Simulation summary

We ran r²SCAN on Ni₆Pt₂Sb [P-1, no. 2] and found that its average atomic basin volume of nickel from Bader analysis is 10.7 Å^3, its average atomic basin volume of platinum from Bader analysis is 16.9 Å^3 and its average atomic basin volume of antimony from Bader analysis is 15.7 Å^3.

When RbKWS₄ [P2₁/m, no. 11] is calculated with r2SCAN+rVV10, the mh* (∥ b) is 0.71 m₀, the effective hole mass along a direction 3° from the a axis is 1.3 m₀ and the hole effective mass mh* at 3° from the (001) normal is 29 m₀.